Simulation summary

Compound, Space group, Method, Field gradient Vzz (Sc) [×10²¹ V/m²], Field gradient's asymmetry (Sc), Quadrupole coupling size (Sc) [MHz], Highest NQR line (Sc) [MHz], Field gradient Vzz (Zr) [×10²¹ V/m²], Field gradient's asymmetry (Zr)
Sc₂ZrRu, "Immm, No. 71", r²SCAN, 4.42, 0.38, 23.5, 4.96, 5.54, 0.76